Calculated properties

Formula	System	Method	Remark	lg(k_fwd/s⁻¹) at 200 °C	lg(k_fwd/s⁻¹) at 300 °C	lg(k_fwd/s⁻¹) at 400 °C	log10(sr) at 300 °C, with sr the reactive sticking coefficient without blocking by the layer
reaction Ni(CH2CHCH2)(Cp)* → Ni(Cp)* + CH2CHCH2* on Al/Ni-terminated NiAl(110) precovered with 2.1 CH2CHCH2 per nm²	0.94 nm² surface supercell	harmonic transition-state theory on r2SCAN+rVV10//rev-vdW-DF2	the same calculation in rev-vdW-DF2 missed its lab check on clean surfaces' barriers; DFT didn't follow the whole path; may be too fast, as any rise to the separated fragments isn't counted	2.9	4.7	6.0	-6.2